| crystal | space group | case | functional | remark | result |
|---|---|---|---|---|---|
| wurtzite GaN | P63mc | As on N's site next to a vacancy of N | r²SCAN | - | E(d = 4.5 Å) − E(nearest pair) for q = +3 (lowest found) 0.53 eV |
| 4H-SiC | P63mc | As on Si's site next to Cl on C's site | r²SCAN | As_Si–Cl_C(+4) may not be converged | E(d = 3.61 Å) − E(nearest pair) for q = +4 (lowest found) -0.91 eV |
| diamond cubic elemental silicon | Fd-3m, No. 227 | (P_{Si} + Bi_{Si}) complex | r²SCAN | - | E(d = 3.85 Å) − E(nearest pair) for q = +2 (lowest found) -0.15 eV; E(d = 4.52 Å) − E(nearest pair) for q = +2 (lowest found) -0.17 eV; E(d = 5.45 Å) − E(nearest pair) for q = +2 (lowest found) -0.22 eV |
| C (carbon) | Fd-3m, No. 227 | (B_{C} + Al_{C}) complex | r²SCAN | - | E(d = 2.52 Å) − E(nearest pair) for q = -2 (lowest found) -2.36 eV; E(d = 2.95 Å) − E(nearest pair) for q = -2 (lowest found) -2.49 eV; E(d = 3.56 Å) − E(nearest pair) for q = -2 (lowest found) -2.51 eV |
| zinc-blende GaAs | F-43m | Si on Ga's site next to Zn on Ga's site | r²SCAN | - | E(d = 5.67 Å) − E(nearest pair) for q = 0 (lowest found) 0.09 eV |
| m-hafnium dioxide | - | (Sn_{Hf} + Al_{Hf}) complex | r²SCAN | - | E(d = 4.54 Å) − E(nearest pair) for q = -1 (lowest found) 0.06 eV |
| β-trisilicon tetranitride | - | (Ti_{Si} + C_{N}) complex | r²SCAN | - | E(d = 3.11 Å) − E(nearest pair) for q = -1 (lowest found) -0.45 eV; E(d = 3.3 Å) − E(nearest pair) for q = -1 (lowest found) -0.22 eV; E(d = 3.38 Å) − E(nearest pair) for q = -1 (lowest found) 0.00 eV; E(d = 3.58 Å) − E(nearest pair) for q = -1 (lowest found) 0.03 eV |
| rhombohedral lanthanum aluminum oxide | R-3c, No. 167 | (V_{O} + N_{O}) complex | r²SCAN | - | E(d = 3.57 Å) − E(nearest pair) for q = +1 (lowest found) 0.42 eV; E(d = 4.03 Å) − E(nearest pair) for q = +1 (lowest found) 0.43 eV; E(d = 4.56 Å) − E(nearest pair) for q = +1 (lowest found) 0.34 eV; E(d = 4.74 Å) − E(nearest pair) for q = +1 (lowest found) 0.35 eV; E(d = 4.93 Å) − E(nearest pair) for q = +1 (lowest found) 0.34 eV; E(d = 5.36 Å) − E(nearest pair) for q = +1 (lowest found) 0.27 eV |
| zincblende indium monophosphide | - | (S_{P} + N_{P}) complex | r²SCAN | - | E(d = 5.91 Å) − E(nearest pair) for q = +1 (lowest found) -0.01 eV |
| bixbyite indium sesquioxide | - | (V_{O} + Ti_{In}) complex | r²SCAN | - | E(d = 4.78 Å) − E(nearest pair) for q = +3 (lowest found) 0.24 eV; E(d = 4.98 Å) − E(nearest pair) for q = +3 (lowest found) 0.13 eV |
| wurtzite aluminium nitride | - | (V_{Al} + Mg_{Al}) complex | r²SCAN | Mg_Al–v_Al(-4) may not be converged; Mg_Al–v_Al can rearrange into a lower defect | E(d = 4.37 Å) − E(nearest pair) for q = -4 (lowest found) -0.35 eV |
| diamond-cubic germanium | Fd-3m, No. 227 | (Si_{Ge} + Al_{Ge}) complex | r²SCAN | - | E(d = 4.01 Å) − E(nearest pair) for q = -1 (lowest found) -0.06 eV; E(d = 4.71 Å) − E(nearest pair) for q = -1 (lowest found) -0.05 eV; E(d = 5.68 Å) − E(nearest pair) for q = -1 (lowest found) -0.05 eV |
| quartz-type germanium oxide | - | (Y_{Ge} + F_{O}) complex | r²SCAN | - | E(d = 3.39 Å) − E(nearest pair) for q = 0 (lowest found) 1.12 eV; E(d = 3.42 Å) − E(nearest pair) for q = 0 (lowest found) 1.43 eV; E(d = 3.63 Å) − E(nearest pair) for q = 0 (lowest found) 1.25 eV; E(d = 4.08 Å) − E(nearest pair) for q = 0 (lowest found) 1.24 eV |
| cubic Y2O3 | Ia-3 | Ca on Y's site next to Ge on Y's site | r²SCAN | - | E(d = 5.31 Å) − E(nearest pair) for q = 0 (lowest found) 0.21 eV; E(d = 5.35 Å) − E(nearest pair) for q = 0 (lowest found) 0.23 eV |
| zincblende Si0.5Ge0.5 | F-43m, No. 216 | (B_{Ge} + B_{Ge}) complex, atomically ordered alloy | r²SCAN | - | E(d = 5.55 Å) − E(nearest pair) for q = -2 (lowest found) -0.21 eV |
| rutile tin(IV) oxide | - | (Zn_{Sn} + Nb_{Sn}) complex | r²SCAN | - | E(d = 4.76 Å) − E(nearest pair) for q = -1 (lowest found) 0.83 eV |
| wurtzite ZnO | P63mc | Ga on Zn's site next to Sn on Zn's site | r²SCAN | - | E(d = 4.56 Å) − E(nearest pair) for q = +3 (lowest found) -0.20 eV |
| B1 magnesium monoxide | - | (V_{O} + F_{O}) complex | r²SCAN | - | E(d = 4.21 Å) − E(nearest pair) for q = +3 (lowest found) -0.04 eV |
| cubic boron monoarsenide | - | (Si_{B} + Si_{As}) complex | r²SCAN | - | E(d = 3.97 Å) − E(nearest pair) for q = 0 (lowest found) 0.30 eV |
| α-aluminium oxide | - | (N_{O} + N_{O}) complex | r²SCAN | - | E(d = 3.79 Å) − E(nearest pair) for q = -2 (lowest found) -0.07 eV; E(d = 3.96 Å) − E(nearest pair) for q = -2 (lowest found) -0.17 eV; E(d = 4.34 Å) − E(nearest pair) for q = -2 (lowest found) -0.11 eV |
| monoclinic ZrO2 | P21/c | N on O's site next to a vacancy of O | r²SCAN | - | E(d = 4.75 Å) − E(nearest pair) for q = +1 (lowest found) 0.49 eV; E(d = 4.85 Å) − E(nearest pair) for q = +1 (lowest found) 0.55 eV |
| monoclinic gallia | - | (Hf_{Ga} + Cl_{O}) complex | r²SCAN | - | E(d = 3.53 Å) − E(nearest pair) for q = +2 (lowest found) -0.58 eV; E(d = 3.65 Å) − E(nearest pair) for q = +2 (lowest found) -0.67 eV; E(d = 4.4 Å) − E(nearest pair) for q = +2 (lowest found) -0.43 eV |
| 3C-gallium monophosphide | - | (Mg_{Ga} + Cd_{Ga}) complex | r²SCAN | - | E(d = 5.45 Å) − E(nearest pair) for q = -2 (lowest found) -0.13 eV |